We ran a collision-limit estimate on r2SCAN-D4//PBE0-D3(BJ) on the gas-phase reaction GeH3(OEt) → GeH2(OEt) + H (remark: not checked against measurements) and found that its log10 of an upper bound on the high-pressure rate constant in s⁻¹ at 200 °C is -19.7, its log10 of an upper bound on the high-pressure rate constant in s⁻¹ at 300 °C is -13.3 and its log10 of an upper bound on the high-pressure rate constant in s⁻¹ at 400 °C is -8.8.
When the gas-phase reaction ZnMe(dmp) → ZnMe + dmp (dmp: 3-dimethylaminopropyl) is calculated with a collision-limit estimate on PBE0-D3(BJ) (remark: not checked against measurements), the log10 of an upper bound on the high-pressure rate constant in s⁻¹ at 200 °C is -14.5, the log10 of an upper bound on the high-pressure rate constant in s⁻¹ at 300 °C is -8.5 and the log10 of an upper bound on the high-pressure rate constant in s⁻¹ at 400 °C is -4.3.